Calculated properties

Crystal	Space group	Method	Remark	ΔE vs. I41md order [meV/atom]
GeSnC	Imma	optB86b-vdW	doubtful: it includes the strain energy of another functional's geometry	-152.9